DFT results

pre-perovskite PbTiO3 (I4/m) was studied in HSE06 hybrid DFT, where its calculated least direct gap equals 3.51 eV. The Cr_Mg defect in zinc-blende MgSe (F-43m) was studied in the study of a defect in HSE06 (with r2SCAN+rVV10's lattice and size correction), where its defect's donor level by HSE06, below the conduction-band bottom equals 2.66 eV, its defect's acceptor level by HSE06, above the valence-band top equals 2.95 eV and its defect's deepest level by HSE06, from the nearer band edge equals 1.00 eV. β-CdP2 (P43212) was studied in r2SCAN meta-GGA, where its Fröhlich coupling α of the electrons equals 0.33, its binding of the electrons' large polaron equals 8.1 meV, its mass of the electrons' large polaron equals 0.534 mₑ, its Fröhlich coupling α of the holes equals 0.43, its binding of the holes' large polaron equals 10.7 meV and its mass of the holes' large polaron equals 0.932 mₑ. Within r2SCAN+rVV10, VMo3Sb4O4F36 (P1) (remark: the magnetic order is undecided) is found to have a largest atomic moment of 0.76 μB, a magnetisation of 0.02 T and a lead of parallel spins over the best other order of 0.0 meV per magnetic atom. Zn3In2O6 (P1) was studied in HSE06 hybrid DFT, where its calculated least direct gap equals 2.43 eV and its calculated band gap with spin-orbit coupling equals 2.41 eV. As measured, Zn3In2O6 (lamellar, wurtzite-type ZnO slabs interspersed with InO3 lamella, R-3m) has a band gap of 2.6 eV. Within r2SCAN meta-GGA, an orthorhombic CaNbO3(121) slab is found to have a surface energy of 1.43 J/m2. Within r2SCAN meta-GGA, Ca2Sc2O5 (C2/m) is found to have a volume of 12.9 Å³/atom. Within HSE06 hybrid DFT, GdHBrF (R-3m) is found to have a calculated least direct gap of 5.43 eV.